First-principles data

## tetragonal Gd2CrO6 (space group #121)
r²SCAN results
remark: doubtful
hole mass (harmonic mean over directions): 2.240 m_e

## monoclinic C2P2O6Te2 (space group #15), at a pressure of 6 GPa
rVV10 results
density of states within about 0.4 eV of the Fermi level: 0.168 states/eV per atom

## orthorhombic ScPd4ZnGa2 (space group #71)
GGA-PBEsol results
density of states within about 0.4 eV of the Fermi level: 0.379 states/eV per atom
energy relative to the P4/mmm order with 100% unlike pairs: 15.18 meV/atom

## orthorhombic CdSnO2 (space group #31)
r²SCAN+rVV10 results
lattice constant a: 3.265 Å
lattice constant b: 11.29 Å
lattice constant c: 3.352 Å
density: 7.070 g/cm³
mean distance to the nearest neighbour: 2.247 Å
shortest distance from Sn to its first shell of neighbours: 2.160 Å

## triclinic C22H19NOSe (space group #1), at a pressure of 1 GPa
HSE06+D3(BJ) results
lowest optical phonon at the zone centre (negative if imaginary): 46.71 cm⁻¹

## orthorhombic Mg2AgF5 (space group #63), -2% equibiaxial strain in (001)
r²SCAN-L results
computed smallest direct gap: 2.549 eV

## monoclinic Ag10Te4SeS (space group #5), at a pressure of 3 GPa
GGA-PBEsol results
volume: 23 Å³/atom

## trigonal LaErCu2Si2 (space group #164)
HISS results
computed band gap: 0.0 eV

## Rh3Ni3Cu2Al8 (space group P4/mmm)
HSE results
bulk modulus: 172 GPa

## orthorhombic Ag2Cu4Pt (space group #44)
SOGGA results
energy of formation: 0.0 eV/atom

## monoclinic Ge2TiSe2Te2 (space group #12), using the Ge2SnSe2Te2 cell parameters
HSE results
remark: doubtful: a control may not isolate what it is meant to, or may not be quite as described
computed smallest direct gap: 0.601 eV

## orthorhombic HfTi2Ga4 (space group #71), at a pressure of 16 GPa
GGA-PBEsol results
volume: 15 Å³/atom

## monoclinic In2Ga2BAs5 (space group #5)
HSE results
energy relative to the I-4m2 order: -0.649 meV/atom

## rhombohedral Cd3HgSTe3 (space group #160), using the Pb3HgSTe3 cell parameters
r²SCAN results
remark: doubtful: a control may not isolate what it is meant to, or may not be quite as described
density of states within about 0.2 eV of the Fermi level: 0.258 states/eV per atom

## triclinic C3H5N9 (space group #2), at a pressure of 4.5 GPa
HSE06+D3(BJ) results
computed smallest direct gap: 4.351 eV

## tetragonal Pb2Cr3As2O2 (space group #119), -1% equibiaxial strain in (001)
r²SCAN results
remark: doubtful: it relaxed to a cell whose proportions differ from the given one's by over 8%
volume: 17 Å³/atom

## SrMg6Al2 (space group P4/mmm)
vdW-DF-cx results
volume: 24 Å³/atom

## UHg2 (space group P6/mmm), +3.6% biaxial strain in the (0001) plane, other dimensions held
r²SCAN results
density of states within about 0.2 eV of the Fermi level: 0.924 states/eV per atom
mean Fermi velocity: 3.394 10⁵ m/s
spin polarisation near the Fermi level: 33.62 %
largest spin moment on one atom: 2.749 μB
energy relative to the unstrained cell: 59.72 meV/atom
mean in-plane stress, positive in tension: 6.075 GPa

## orthorhombic NaAgO2 (space group #47)
GW (G0W0@r²SCAN) results
computed band gap: 2.0 eV

## Ta2PdS6 (space group C2/m), +1.5% biaxial strain in the (001) plane
TASK results
computed smallest direct gap: 0.668 eV

## MgScAl6 (space group P4/mmm)
SOGGA11 results
energy of formation: -0.2 eV/atom

## Nb5Mo (space group Cmmm), at 16 GPa
GGA-PBEsol results
density of states within about 0.2 eV of the Fermi level: 1.079 states/eV per atom

## tetragonal HgGeBi2 (space group #122), uniaxial [110] strain of -1.6%
r²SCAN results
mean transverse strain: 0.556 %

## orthorhombic URh2Si2 (space group #69)
PBEsol+SOC results
density of states within about 0.4 eV of the Fermi level: 1.300 states/eV per atom
largest spin moment on one atom: 1.297 μB
largest orbital moment on one atom, in size: 1.991 μB
observed: URh2Si2 (ThCr2Si2 type, I4/mmm): ordered moment 2 μB (for U)